compound	symmetry	case	functional	remark	result
beta-trisilicon tetranitride	-	Ge replacing Si next to a N vacancy, 3-fold Si-coordinated N site, mean distance 1.74 Å, total magnetic moment 1 μB for q = -2 and 0 μB for q = -3, metastable configuration for q = -3	r2SCAN + one-dimensional multiphonon theory with HSE06 coupling	other routes probably dominate; the repulsion is overstated; such values missed their lab check badly, and real capture can be far faster	direct non-radiative multiphonon capture cross-section for electrons at 300 K, defect initially in charge state -2 6e-23 cm²
α-quartz silicon dioxide	-	Hg replacing Si, spin state with total moment 0 μB for defect charge 0 and 1 μB for defect charge -1, metastable form of the defect at charge 0	r2SCAN + one-dimensional multiphonon theory with HSE06 coupling	a lower electronic state was found; one vibration describes it poorly; other routes probably dominate; depends on where the coupling is taken; such values missed their lab check badly, and real capture can be far faster	direct MPE hole capture cross section at 300 K (initial charge -1) 8.1e-16 cm²
β-gallia	C2/m	As replacing O, 4-fold Ga-coordinated O site, mean distance 2.01 Å, total magnetic moment 0 μB for q = +3 and 1 μB for q = +2, metastable configuration for q = +2	r2SCAN + one-dimensional multiphonon theory with HSE06 coupling	it has rearranged away from the named sites; one charge is never the lowest (negative U); from an extrapolated curve; other routes probably dominate; such values missed their lab check badly, and real capture can be far faster	direct non-radiative multiphonon capture cross-section for electrons at 300 K, defect initially in charge state +3 8.3e-17 cm²
indium gallium zinc oxide	P2/m	Zn-on-In antisite, cation-ordered model, 6-fold O-coordinated In site, mean neighbour distance 2.19 Å, spin moment 1 μB at charge 0 and 0 μB at charge -1, higher-energy local minimum at charge -1	HSE06 + one-dimensional multiphonon theory	from an extrapolated curve; near or past the s-wave limit, so it only shows fast capture; such values missed their lab check badly, and real capture can be far faster	direct MPE hole capture cross section at 300 K (initial charge -1) 1.4e-13 cm²; direct MPE hole capture cross section at 150 K (initial charge -1) 3.1e-13 cm²; direct MPE hole capture cross section at 450 K (initial charge -1) 8.2e-14 cm²; hole trapping coefficient at 300 K via direct multiphonon emission, trap charge state -1 prior to capture 1.1e-06 cm³/s; thermal activation energy of σ_p near 300 K, hole capture by the defect in charge state -1 -0.03 eV
gallium(III) nitride	-	W at an interstitial site, spin state with total moment 2 μB for defect charge +2 and 1 μB for defect charge +1, metastable form of the defect at charge +2	HSE06 + one-dimensional multiphonon theory	the carrier changes its orbital on the way; such values missed their lab check badly, and real capture can be far faster	direct non-radiative multiphonon capture cross-section for electrons at 300 K, defect initially in charge state +2 1.5e-14 cm²; direct non-radiative multiphonon capture cross-section for electrons at 150 K, defect initially in charge state +2 3e-14 cm²; direct non-radiative multiphonon capture cross-section for electrons at 450 K, defect initially in charge state +2 1.1e-14 cm²; direct multiphonon electron capture coefficient at 300 K for the defect in charge state +2 4e-07 cm³/s; thermal activation energy of σ_n near 300 K, electron capture at q = +2 -0.02 eV
baddeleyite-type hafnium dioxide	-	Nb replacing Hf next to an O vacancy, O site type: 4 × Hf at mean 2.20 Å, spin polarization 1 μB at q = 0 and 2 μB at q = -1	HSE06 + one-dimensional multiphonon theory	such values missed their lab check badly, and real capture can be far faster	direct non-radiative multiphonon capture cross-section for electrons at 300 K, defect initially in charge state 0 2.1e-16 cm²; direct non-radiative multiphonon capture cross-section for electrons at 150 K, defect initially in charge state 0 2.6e-16 cm²; direct non-radiative multiphonon capture cross-section for electrons at 450 K, defect initially in charge state 0 1.9e-16 cm²; direct multiphonon electron capture coefficient at 300 K for the defect in charge state 0 2e-09 cm³/s; thermal activation energy of σ_n near 300 K, electron capture at q = 0 -0.01 eV
diamond cubic Si	Fd-3m	Se on Si's site next to a vacancy of Si, net spin 1 μB at charge +1 and 2 μB at charge 0	HISS + one-dimensional multiphonon theory with HSE06 coupling	the spin is unsure; the carrier changes its orbital on the way; from an extrapolated curve; other routes probably dominate; such values missed their lab check badly, and real capture can be far faster	direct non-radiative multiphonon capture cross-section for electrons at 300 K, defect initially in charge state +1 6.6e-17 cm²
4H-carborundum	P6₃mc	As replacing Si next to a C vacancy, on the C h site and the Si h site, net spin polarization 0 μB in the +1 charge state and 1 μB in the 0 charge state	HSE06 + one-dimensional multiphonon theory	the carrier changes its orbital on the way; from an extrapolated curve; other routes probably dominate; such values missed their lab check badly, and real capture can be far faster	direct non-radiative multiphonon capture cross-section for electrons at 300 K, defect initially in charge state +1 1.4e-15 cm²; direct non-radiative multiphonon capture cross-section for electrons at 150 K, defect initially in charge state +1 1.6e-15 cm²; direct non-radiative multiphonon capture cross-section for electrons at 450 K, defect initially in charge state +1 1.5e-15 cm²; direct multiphonon electron capture coefficient at 300 K for the defect in charge state +1 2.8e-08 cm³/s; thermal activation energy of σ_n near 300 K, electron capture at q = +1 0.00 eV